| compound | system | theory | remark | apparent barrier (transition state vs. separated reactants) [eV] |
|---|---|---|---|---|
| SiOCH model surface of methylated a-SiO2 (2.8 Si-CH3/nm², 1.4 OH/nm²) | reaction benzaldehyde → C7H6O(CH3)* (in which the surface's Si-C bond parts, with what it took from the surface in brackets), 1.45 nm² cell | ωB97M-V//r2SCAN+rVV10 | r2SCAN+rVV10 missed its lab check on barriers; one patch of a glass that a learned potential made; the slab may have a lower form | 2.28 |